hybrid DFT (HSE06) run on MgZn2Cd2Te5 (P1) (remark: doubtful: it includes the strain energy of another functional's geometry) finished: enthalpy of mixing ΔH_mix from the I-4 end members MgZn4Te5 and MgCd4Te5 = 2.820 meV per atom